Calculated properties

dissociation of adsorbed CH4 into adsorbed CH3 and H on CH-precovered Ru(0001) (13.8 CH per nm²), 1.02 nm² cell by r2SCAN+rVV10//rev-vdW-DF2 (remark: the same calculation in rev-vdW-DF2 missed its lab check on clean surfaces' barriers) => energy barrier for the surface reaction from the adsorbed initial state 1.80 eV, reverse Ea relative to isolated adsorbed products 0.25 eV, apparent activation energy relative to the gas-phase reactant 1.64 eV, ΔΔE_TS (covered − clean, each vs. gas phase) 1.20 eV